First-principles data

DFT (r2SCAN) run on BeSe (F-43m), sheared along [1-10] on (111), cell otherwise free to relax finished: separation of the beryllium–selenium neighbours most extended by the load when sheared to 0% strain = 2.238 Å, separation of the beryllium–selenium neighbours most extended by the load when sheared to 1.4% strain = 2.238 Å, separation of the beryllium–selenium neighbours most extended by the load when sheared to 3.5% strain = 2.239 Å, separation of the beryllium–selenium neighbours most extended by the load when sheared to 7% strain = 2.244 Å, separation of the beryllium–selenium neighbours most extended by the load when sheared to 10.5% strain = 2.251 Å, separation of the beryllium–selenium neighbours most extended by the load when sheared to 14% strain = 2.261 Å